Calculated properties

compound; symmetry; case; method; remark; result
theta-Al2O3; C2/m; Mg on Al's site next to Si on Al's site, charge -1, spin 1/2, on the Al site with 4 O at a mean 1.77 Å and the Al site with 6 O at a mean 1.93 Å, about C1 symmetry, nucleus: Al with 6 O at 1.82 to 2.05 Å, 3.31 Å from the atom with the most spin; DFT-HSE06; this charge is never the stable one; "aluminum-27 nuclear quadrupole coupling eQV_zz/h 2.50 MHz; asymmetry parameter η 0.72; local spin population from Voronoi analysis 0.017 electrons; s contribution to the site's PAW-sphere spin magnetisation 0.008 electrons; p-projected spin magnetization within the atom's PAW sphere 0.008 electrons; d-projected spin magnetization within the atom's PAW sphere 0.003 electrons"
w-aluminum nitride; -; B–N complex (B_Al–Nᵢ), charge +2, spin 1/2, about Cs symmetry, nucleus: Al with 4 N at 1.85 to 2.09 Å, 2.98 Å from the atom with the most spin, mean of 2 alike; DD-PBE0 on HSE06 geometries; -; "aluminum-27 nuclear quadrupole coupling eQV_zz/h 13.2 MHz; local spin population from Voronoi analysis 0.021 electrons"